DFT results

formula & symmetry & functional & result \\
\hline
C22H28N2O2S2 & C2 & r2SCAN+rVV10 & single-crystal elastic constant C46 0.5 GPa \\
TlGeVTe3 & P21/m & r2SCAN+rVV10 & V local moment 2.07 Bohr magnetons \\
Zn3PBr2F & Pm & r2SCAN+rVV10 & V/N 25.1 Å³/atom \\
YCmCl6 & C2 & r2SCAN+rVV10 & density of states effective mass of holes 1.7 mₑ; effective DOS N_v (T = 300 K) 5.3e+19 cm^-3; ΔE to next VB (same spin) 0.13 eV; energy offset to the valence-band maximum of the other spin channel 0.58 eV \\
Hf2CBi & P63/mmc & r2SCAN meta-GGA & CIELAB lightness 78; CIELAB a* -1; CIELAB b* 3; chroma C* 4 \\
YNbCo4B4 & P4/mmm & r2SCAN meta-GGA & single-crystal elastic constant C11 391 GPa; single-crystal elastic constant C12 134 GPa; single-crystal elastic constant C13 117 GPa; single-crystal elastic constant C33 291 GPa; single-crystal elastic constant C44 151 GPa; single-crystal elastic constant C66 193 GPa \\
C13H11NO & P-1 & r2SCAN+rVV10 shifted to the HSE06 gap & RI (λ = 589 nm, close to the ac-plane normal) 1.64; n (λ = 589 nm, E at 8° to a) 1.93; refractive index (589 nm, 19° from c) 2.14 \\
HfGa2Al & I4/mmm & r2SCAN meta-GGA & average interband dielectric loss factor ε″ over the 800–2500 nm band 15 \\
Ag4Bi3InS8 & R-3m & r2SCAN meta-GGA & shear modulus of elasticity 14.5 GPa; Young's modulus 40.6 GPa; negative ratio of transverse to axial strain 0.40; density ρ 6.84 g/cm3; bulk modulus (K) 67.4 GPa; universal anisotropy factor A_U 3.1 \\
C23H28N2O5 & C2 & r2SCAN+rVV10 & zz component of the N electric-field-gradient tensor in its principal axis system -9.74 ×10²¹ V/m²; electric field gradient asymmetry η at the nitrogen nucleus 0.24; N quadrupolar coupling constant C_Q (absolute value) 4.81 MHz; highest pure quadrupole resonance frequency of nitrogen 3.90 MHz \\
SrRhPtSi2 & I-4m2 & r2SCAN meta-GGA & formation energy -0.94 eV per atom \\
Cs2CuCl2F4 & I4/mmm & HSE06 hybrid DFT & calculated band-gap energy 2.69 eV \\